First-principles data

At the r2SCAN + T-matrix and Boltzmann transport level, gallium substituting for carbon (Ga_C) in 3C-SiC (F-43m, No. 216) (q = +2, S = 3/2, without phonon–carrier scattering, n_def = 1×10²⁰ cm⁻³) (remark: this method missed its lab check on dopants that give free carriers; the defect's scattering is probably a little low; leaves out scattering by the defect's spin or reorientation) shows a mean phonon-defect scattering rate from the force-constant change alone (2 THz) of 0.20 ns⁻¹, a mean phonon-defect scattering rate from the force-constant change alone (3 THz) of 1.1 ns⁻¹, a mean phonon-defect scattering rate from the force-constant change alone (4 THz) of 4.1 ns⁻¹, a mean phonon-defect scattering rate from the force-constant change alone (6 THz) of 84 ns⁻¹, a mean phonon-defect scattering rate from the force-constant change alone (8 THz) of 160 ns⁻¹ and a mean phonon-defect scattering rate from the force-constant change alone (12 THz) of 100 ns⁻¹.